Simulation summary

crystal, case, theory, remark, result
a free-standing (10-10) film of 6 cation layers cut from wurtzite (P63mc) AlN, "3×2 cell, bare, doped with 1 La for Al per 92 Å² cell, dopants in the second cation layer", one-shot HSE06 on r2SCAN+rVV10 orbitals and geometries, not checked against measurements, solution energy (taking up rock-salt LaN and giving off wurtzite AlN) 2.159 eV per La
"freestanding Hf0.5Zr0.5O2 membrane with (-111) faces and 6 cation layers, derived from the monoclinic P21/c polymorph", "Hf and Zr in alternate planes, 2×1 cell, bare, doped with 2 La for Hf and 1 O vacancy per 88 Å² cell, dopants in the second cation layer", r2SCAN+rVV10, not checked against measurements, "dopant solution energy (source: hexagonal La2O3, sink: monoclinic HfO2) 1.022 eV per La; doping-induced shift of the dopant-side vacuum level relative to the far-side vacuum level -0.16 eV"